Calculated properties

| Compound | Space group | Theory | Remark | Bulk modulus divided by modulus of rigidity | Speed of longitudinal sound waves [km/s] | Shear-wave speed c_s [km/s] | Average speed of sound [km/s] | Debye temperature θ_D [K] | Minimum lattice thermal conductivity κ_min [W/(m K)] |
|---|---|---|---|---|---|---|---|---|---|
| BiCa2O6V | Cmc21 | r²SCAN | - | 2.17 | 4.75 | 2.54 | 2.83 | 344 | 0.91 |
| Pt2Sb3Sn | Pm | r²SCAN | metallic, and in good metals electrons carry most of the heat | 2.14 | 4.17 | 2.24 | 2.50 | 259 | 0.58 |
| AgGa4Ir3Sr2 | P-4m2 | r²SCAN | metallic, and in good metals electrons carry most of the heat | 3.88 | 3.89 | 1.70 | 1.92 | 213 | 0.56 |
| Ca3Si2P4 | P21/c | r²SCAN | - | 1.37 | 6.93 | 4.21 | 4.66 | 496 | 1.1 |
| CsGaTe2 | C2/c | r²SCAN+rVV10 | - | 2.40 | 2.60 | 1.35 | 1.51 | 133 | 0.26 |
| AsIn6O12 | R-3 | r²SCAN | - | 2.36 | 5.32 | 2.77 | 3.10 | 404 | 1.2 |
| BaCrO6Se | C2 | r²SCAN | - | 2.58 | 5.82 | 2.94 | 3.30 | 409 | 1.1 |
| C14H24F4N4Ti | P-1 | r²SCAN+rVV10 | - | 2.41 | 3.83 | 1.98 | 2.22 | 326 | 1.1 |
| Cl5P4S5Ta | P-1 | r²SCAN+rVV10 | - | 2.19 | 2.69 | 1.43 | 1.60 | 163 | 0.36 |
| Ba2Sn | Pnma | r²SCAN | - | 1.89 | 2.74 | 1.53 | 1.70 | 143 | 0.26 |
| Pd9Ti2Zn | P4/mmm | r²SCAN | metallic, and in good metals electrons carry most of the heat | 2.66 | 5.11 | 2.56 | 2.87 | 349 | 0.95 |
| S2SrY | R-3m | r²SCAN | metallic, and in good metals electrons carry most of the heat | 1.54 | 5.73 | 3.38 | 3.75 | 388 | 0.84 |
| Rh2SnAs | P21/m | r²SCAN | metallic, and in good metals electrons carry most of the heat | 2.19 | 5.08 | 2.71 | 3.02 | 350 | 0.88 |
| Bi4In2S9 | P-3c1 | r²SCAN+rVV10 | - | 3.50 | 4.14 | 1.88 | 2.12 | 215 | 0.51 |
| Al3Bi3Y10 | P-62m | r²SCAN | metallic, and in good metals electrons carry most of the heat | 1.43 | 4.49 | 2.70 | 2.99 | 291 | 0.59 |
| sodium chromate | Cmcm | r²SCAN | - | 2.03 | 5.12 | 2.79 | 3.11 | 389 | 1.0 |